First-principles data

Task: estimate the HSE06 result for the (10-11) surface of Nb4VSn2 (space group R-3m) (8.0 Å film).
Answer: work function 3.85 eV

Task: estimate the PBEsol result for the (001) surface of PaCl4 (space group I41/amd) (11.2 Å film) (remark: doubtful).
Answer: work function 4.51 eV

Task: estimate the HSE06 result for the (100) Pd2ZnIn2 surface (space group P4/mbm) (10.3 Å thick film).
Answer: work function 4.42 eV

Task: estimate the vdW-DF3-opt2 result for the (100) surface of AuCu (space group I41/amd) (11.3 Å film).
Answer: work function 4.97 eV

Q: What does PBEsol give for the (100) YCo2Si2 surface (space group I4/mmm) (5.7 Å thick film)?
A: The work function is 4.23 eV.

Q: What does PBEsol give for the (110) Mg4ZnSn3 surface (space group P4/mmm) (9.1 Å thick film)?
A: The work function is 3.85 eV.

Task: estimate the HSE06 result for the (11-20) surface of Y2TeS (space group R3m) (4.0 Å film).
Answer: work function 3.38 eV

Task: estimate the r²SCAN+SOC result for the (10-10) Mg3La3PdAu2 surface (space group P-62m) (6.7 Å thick film).
Answer: work function 2.76 eV

Task: estimate the rev-vdW-DF2 result for the (100) PdAg2 surface (space group Pnma) (11.5 Å thick film).
Answer: work function 4.77 eV

Q: What does r²SCAN+rVV10 give for the (100) surface of CuFeSb (space group P4/nmm) (9.6 Å film)?
A: The work function is 4.51 eV.

Task: estimate the r²SCAN result for the (11-20) GaAl5 surface (space group P-6m2) (4.3 Å thick film) (remark: doubtful).
Answer: work function 4.22 eV

Q: What does r²SCAN+SOC give for the (10-10) MoCo5 surface (space group P-62m) (7.5 Å thick film)?
A: The work function is 4.53 eV.

Q: What does r²SCAN+D3(BJ)-ATM give for the (110) surface of Zr2RuZn (space group P4/mmm) (6.9 Å film)?
A: The work function is 4.05 eV.

Q: What does r²SCAN give for the (010) Zr6N5O surface (space group C2/m) (14.5 Å thick film)?
A: The work function is 3.51 eV.

Q: What does r²SCAN give for the (111) TmPt3 surface (space group Pm-3m) (4.7 Å thick film)?
A: The work function is 4.10 eV.

Task: estimate the r²SCAN result for the (100) surface of Ni2CuAl (space group I-4m2) (7.1 Å film).
Answer: work function 4.65 eV